V at an Ni site in a-Ni50Zr50, mean over sites / RPBE on r²SCAN geometries (remark: not checked against measurements; a learned potential made the glass; only 1 site gave a value; sites were chosen for an easy hop of the host's atom) / binding energy to a neighbouring Ni vacancy (positive if they attract): -0.20 eV / barrier to hop into a neighbouring Ni vacancy: 0.44 eV
Ga substituting for Ni in amorphous Ni50Ta50, mean over sites / RPBE on r²SCAN geometries (remark: not checked against measurements; a learned potential made the glass; only 2 sites gave a value; sites were chosen for an easy hop of the host's atom) / binding energy to a neighbouring Ni vacancy (positive if they attract): -0.01 eV / barrier to hop into a neighbouring Ni vacancy: 1.31 eV